Computed values

DFT-r2SCAN gives CaB2C2 (space group P4/mbm) a bare plasma frequency ω_pl of 2.31 eV, a root-mean-square Fermi velocity of 4.51 ×10⁵ m/s, a ρ·λ of 42.2 ×10⁻¹⁶ Ω m², a smallest principal plasma frequency of 2.30 eV, a largest intraband plasma frequency of 2.33 eV and a ρ × λ (best axis) of 35.9 ×10⁻¹⁶ Ω m².
r2SCAN+rVV10 predicts that orthorhombic Ba4AgBi8 (space group Pmm2, no. 25) has a bare plasma frequency ω_pl of 4.05 eV, a root-mean-square Fermi velocity of 9.21 ×10⁵ m/s, a ρ·λ of 29.6 ×10⁻¹⁶ Ω m², a smallest principal plasma frequency of 0.70 eV, a largest intraband plasma frequency of 5.24 eV and a ρ × λ (best axis) of 18.5 ×10⁻¹⁶ Ω m².